Calculated properties

Task: estimate the r²SCAN result for PtNi3Al4 (space group P4/mmm, tetragonal) (+1.8% [001]/[110] shear strain).
Answer: mean distance to the nearest neighbour 2.485 Å, shortest distance from Pt to its first shell of neighbours 2.627 Å and longest distance from Pt to its first shell of neighbours 3.121 Å

Q: What does rSCAN give for an ultrathin sheet of ordered ReS1.5Se0.5 (remark: doubtful)?
A: The work function is 4.52 eV.

Task: estimate the LDA result for VMoCl4 (space group P2/m) (remark: doubtful).
Answer: volume 17.4 Å³ per atom

Task: estimate the PBEsol result for ZrHfMoSi6 (space group P2, monoclinic).
Answer: density of states within about 0.2 eV of the Fermi level 0.248 states/eV per atom

Task: estimate the PET-OMat-S (machine-learned potential) result for Ni2InSb (space group Pmma, orthorhombic) (uniaxial strain ε = -2% along [001]).
Answer: energy relative to the unstrained cell 1.749 meV/atom and uniaxial stress, positive in tension -1.580 GPa

Task: estimate the HSE06@PBE result for ordered Mg0.25Cd0.25Zn0.5Te (space group Cm, monoclinic).
Answer: theoretical band gap 2.00 eV

Q: What does r²SCAN give for Si2GeSn (space group Pm) (+1.5% biaxial strain in the (010) plane)?
A: The energy relative to the unstrained cell is 5.189 meV/atom and the mean in-plane stress, positive in tension is 2.262 GPa.

Q: What does PBE give for ordered Zr0.6Hf0.4S2 (space group I4/mmm, tetragonal) (at 1.5 GPa)?
A: The volume is 20.0 Å³ per atom.

Q: What does RPBE give for Li8S3O (space group Pm-3m, cubic)?
A: The mean electron mass is 0.47 electron masses.

Q: What does LDA give for Ba2TiSnO6 (space group P4/mmm)?
A: The volume is 13.0 Å³ per atom.

Task: estimate the rev-vdW-DF2 result for Ge2SSe (space group Pmn21).
Answer: bulk modulus 29 GPa

Task: estimate the r²SCAN+D3(BJ) result for NbTiS4 (space group P-6m2, hexagonal) (+1.12% [11-20]/[1-100] shear strain).
Answer: density of states within about 0.2 eV of the Fermi level 0.473 states/eV per atom, energy relative to the unstrained cell 0.446 meV/atom and shear stress 0.654 GPa

Task: estimate the PBEsol result for Ni4AlAs3 (space group P-6m2, hexagonal) (uniaxial strain ε = -1% along [0001]).
Answer: lattice constant a 3.623 Å, lattice constant c 9.651 Å, density 7.366 g/cm³, mean distance to the nearest neighbour 2.382 Å, shortest distance from Ni to its first shell of neighbours 2.357 Å and longest distance from Ni to its first shell of neighbours 2.467 Å

Q: What does PBE give for FeNiB2 (space group Imma, orthorhombic)?
A: The net moment is 0.20 μB per atom.

Task: estimate the GW (G₀W₀@LDA) result for Ni2In-type rubidium sulphide.
Answer: theoretical band gap 3.72 eV

Task: estimate the HSE06 result for ordered AlAs0.5Sb0.5 (space group P-4m2, tetragonal) (+2% isotropic strain within the (001) plane).
Answer: theoretical band gap 1.28 eV